Computed values

When the (010) surface plane of Ag₂MnCr₂Se₆ (C2/m, #12) (outermost layer CrSe₂, subsurface Ag) is calculated with r²SCAN, the vertical relaxation of surface chromium (negative towards the centre of the slab) is -0.26 Å and the vertical relaxation of surface selenium (negative towards the centre of the slab) is 0.10 Å.
We ran r²SCAN+rVV10 on the (001) surface plane of LaSe₂ (lanthanum diselenide) (P2₁/c, #14) (outermost layer LaSe₂, subsurface LaSe₂, LaSe₂, LaSe₂ and LaSe, from the bulk band edges) and found that its valence band maximum below the vacuum level is 4.36 eV.
We ran r²SCAN+rVV10 with HSE06 band edges on an indium vacancy defect in ZnInGeAs₃ (Cm, #8) (in the growth environment that most promotes this defect) (remark: further charges may be stable) and found that its ΔEf(q = +1) with the Fermi energy at the VBM is 1.90 eV, its ΔEf(q = -1) with the Fermi energy at the VBM is 2.14 eV, its ΔEf(q = -2) with the Fermi energy at the VBM is 2.95 eV and its ΔEf(q = -3) with the Fermi energy at the VBM is 3.38 eV.
We ran r²SCAN+rVV10 with HSE06 band edges on antisite cesium on the cadmium sublattice in Cs₂CdSn₃Se₈ (P2₁2₁2₁, #19) (in the growth environment that most promotes this defect) and found that its energy of defect formation with the Fermi level at the gap centre is 2.25 eV.
We ran r²SCAN on a neutral platinum vacancy defect in B19 TiPt (Pt-rich conditions) (remark: Another defect let the crystal relax to a form that is 4 meV per atom lower, so the crystal may be unstable, though in a metal so small a gain may come from the sampling of k-points) and found that its defect formation enthalpy ΔHf is 3.19 eV.
When B on Si's site in Al4SiO8 (C2/m) is calculated with HSE, the transition level ε(+/-) measured from the VBM is 1.50 eV and the transition level ε(+/-) measured down from the CBM is 5.13 eV.
When the (001) surface plane of In₃SbTe₂ (indium antimony telluride) (Immm, #71) (outermost layer Te, subsurface In) is calculated with r²SCAN+rVV10, the surface energy is 0.52 J/m2.
When the (0001) surface plane of Fe₂Ga₂S₅ (P6₃/mmc, #194) (outermost layer S, subsurface Ga) is calculated with r²SCAN+rVV10, the surface energy is 0.13 J/m2.
We ran r²SCAN+rVV10 on Sr₆NiRh (C2/m, #12) and found that its heat of formation is -0.04 eV atom⁻¹.
When the (001) surface plane of Hf₂Ag (I4/mmm, #139) (outermost layer a half layer of Ag, subsurface Hf) is calculated with r²SCAN, the surface energy is 1.46 J/m2.
We ran r²SCAN with HSE06 band edges on Al vacancy in AgCd2AlS4 (I-42m) (in the growth that favours it most) (remark: further charges may be stable) and found that its ΔEf(q = +3) with the Fermi energy at the VBM is 0.97 eV, its ΔEf(q = +2) with the Fermi energy at the VBM is 1.26 eV, its ΔEf(q = +1) with the Fermi energy at the VBM is 1.77 eV, its ΔEf(q = 0) with the Fermi energy at the VBM is 2.58 eV, its ΔEf(q = -1) with the Fermi energy at the VBM is 3.80 eV and its ΔEf(q = -2) with the Fermi energy at the VBM is 5.72 eV.
When nitrogen vacancy (Vac_N) diffusion in anti-bixbyite trimagnesium dinitride (ion charge: -3, path: the easiest) is calculated with HSE06 on a learned potential's paths, the migration energy ΔEm is 2.29 eV.